First-principles data

rev-vdW-DF2 predicts that substitutional Sn on the Ge site (Sn_Ge) in GeSb2S2Te2 in R3m (1/4 substitution) has a lattice constant a of 4.122 Å, a lattice constant c of 39.01 Å, a mean distance from the doped site to its 6 nearest neighbours of 3.008 Å and a change in volume per atom of 1.494 %.
GGA-PBEsol predicts that substitutional Pb on the Ag site (Pb_Ag) in La2AgCuSi2 (lanthanum silver copper silicide) in P-6m2 (1/4 substitution) has a lattice constant a of 4.264 Å, a lattice constant c of 8.477 Å, a mean distance from the doped site to its 3 nearest neighbours of 2.617 Å and a change in volume per atom of 1.913 %.
GGA-PBEsol predicts that CSi7 in P1 (-0.75% biaxial strain in the (001) plane, indexed on the ordered cell) has a lattice constant a of 3.600 Å, a lattice constant b of 6.285 Å and a lattice constant c of 6.370 Å.
GGA-PBEsol gives HgMgS2 (mercury magnesium sulfide) in P4/mmm a lattice constant a of 3.785 Å, a lattice constant c of 5.356 Å, a density of 6.254 g/cm³, a mean distance to the nearest neighbour of 2.677 Å and a shortest distance between two atoms of 2.677 Å.